## monoclinic NbVP8 (niobium vanadium phosphide) in #5
DFT-r2SCAN results
mean separation ⟨d⟩ between vanadium and its 6 closest neighbors: 2.416 Å
mean separation ⟨d⟩ between niobium and its 6 closest neighbors: 2.486 Å

## monoclinic VFe2S4 (vanadium iron sulfide) in #8
DFT-r2SCAN results
remark: doubtful: a missing or small moment may come from starting with too little spin, or none
mean separation ⟨d⟩ between vanadium and its 6 closest neighbors: 2.370 Å
mean separation ⟨d⟩ between iron and its 6 closest neighbors: 2.301 Å

## orthorhombic intermetallic TaVIrCo2 in #65
DFT-r2SCAN results
mean separation ⟨d⟩ between vanadium and its 6 closest neighbors: 2.414 Å

## Ta2Nb3VGe4 in Amm2
DFT-r2SCAN results
mean separation ⟨d⟩ between vanadium and its 6 closest neighbors: 2.605 Å

## triclinic Nb2VGa3F18 (niobium vanadium gallium fluoride) in #2
DFT-PBEsol results
mean separation ⟨d⟩ between vanadium and its 6 closest neighbors: 1.800 Å

## orthorhombic NbVMoSi2 (niobium vanadium molybdenum silicide) in #65
DFT-r2SCAN results
mean separation ⟨d⟩ between vanadium and its 6 closest neighbors: 2.521 Å

## orthorhombic Ti3VO8 (titanium vanadium oxide) in #21
DFT-r2SCAN results
mean separation ⟨d⟩ between vanadium and its 6 closest neighbors: 1.926 Å

## triclinic Nb3VO10 (niobium vanadium oxide) in #1
DFT-r2SCAN results
mean separation ⟨d⟩ between vanadium and its 6 closest neighbors: 1.918 Å